Computed values

crystal & space group & theory & remark & energy of mixing ΔE_mix (reference states: Ni3Ag6In2 and Ni3Ag6Sb2, both in space group C2/m) [meV per atom] \\
\hline
Ni3Ag6InSb & Cm & r²SCAN & doubtful: it includes the strain energy of another functional's geometry & -0.553 \\